Calculated properties

## N₂H₄(a) → NH₂NH(a) + H(a) on the Ir(100) facet
rev-vdW-DF2 results
remark: not checked against measurements
reaction energy relative to isolated adsorbed species, without coadsorbate interactions: -0.38 eV

## SiF₃N(CH₃)₂* fragmentation step giving N(CH₃)₂* + SiF₃* on a Ti₅Si₃(0001) slab with an Si/Ti mixed termination
rev-vdW-DF2 results
remark: not checked against measurements; the program warned about an electronic state
reaction energy relative to isolated adsorbed species, without coadsorbate interactions: -0.64 eV

## the reaction CHCHCCHCH* → CHCHCCHC* + H* on Rh(100)
RPBE//rev-vdW-DF2 results
remark: not checked against measurements
reaction energy relative to isolated adsorbed species, without coadsorbate interactions: 0.43 eV

## bare c(4×4)β-reconstructed AlAs(001) surface, reaction Ga(C2H5)3(g) → Ga(C2H5)2* + C2H5* (dissociative adsorption) at the two atoms of one dimer (bare As and bare As), for the centre dimer of a block in a cell of 1.28 nm²
rev-vdW-DF2//r²SCAN+rVV10 results
remark: not checked against measurements; other bonds change too
E(product) − E(separated reactants): -0.09 eV

## the reaction CH3OH* → CH3* + OH* on Si/Ti-terminated C54-TiSi2(131) (axes a < b < c)
RPBE//rev-vdW-DF2 results
remark: not checked against measurements
reaction energy relative to isolated adsorbed species, without coadsorbate interactions: -1.12 eV

## the reaction CHOH* → CH* + OH* on Al-terminated Ni2Al3(10-11)
rev-vdW-DF2 results
remark: not checked against measurements
reaction energy relative to isolated adsorbed species, without coadsorbate interactions: -2.78 eV

## BHOC(CH₃)(CHC(CH₃)(O))(a) → BOC(CH₃)(CHC(CH₃)(O))(a) + H(a) on platinum(111)
r²SCAN+rVV10//rev-vdW-DF2 results
remark: not checked against measurements
reaction energy relative to isolated adsorbed species, without coadsorbate interactions: -0.79 eV

## (111) surface of silicon with one H atop every top-layer Si atom, etch step (*Si)2Si(OH)2 + OH(g) → (*Si)Si(OH)3 + *Si• (OH• breaking the Si-Si back bond; once the site has reacted with 1 H2O), 1.15 nm^2 surface supercell
r²SCAN+rVV10 results
remark: not checked against measurements; its electronic state is in doubt
reaction energy from the separated reactants to the product, at the best site found: -2.94 eV

## CH₃CH₂OH* → CH₂CH₂OH* + H* on Ru(0001) with 3.1 Me-amd per nm², 1.59 nm² cell, Me-amd: N,N'-dimethylacetamidinate
optB88-vdW//rev-vdW-DF2 results
remark: not checked against measurements
reaction energy relative to isolated adsorbed species, without coadsorbate interactions: 0.65 eV

## reaction Hf(cyclo[CCHCHCHCH])Cp(NH)Cl* → Hf(cyclo[CCHCHCHCH])Cp(NH)* + Cl* on Hf/N-terminated HfN(100)
optB88-vdW//rev-vdW-DF2 results
remark: this method puts whole depositions too far uphill
reaction energy relative to isolated adsorbed species, without coadsorbate interactions: -0.43 eV